formula	space group	case	theory	remark	result
monoclinic HfO2	P21/c	Nb on Hf's site next to Si on Hf's site, charge -2, spin 1/2, about C1 symmetry, nucleus: Nb with 7 O at 2.09 to 2.30 Å, part of the defect and with the most spin	hybrid DFT (HSE06)	may be spin-contaminated	site spin magnetisation (Voronoi-cell integration) 1.506 electrons; atomic s spin population ρs (PAW sphere) 0.010 electrons; p contribution to the site's PAW-sphere spin magnetisation 0.013 electrons; atomic d spin population ρd (PAW sphere) 1.438 electrons
β-CSi	-	Pt-on-Si substitution (Pt_Si), 3C polytype, charge +1, spin 1/2, about C1 symmetry, nucleus: Si with 4 C at 1.88 Å, 3.1 Å from the atom with the most spin	PBEsol on HSE06 geometries	-	site spin magnetisation (Voronoi-cell integration) 0.011 electrons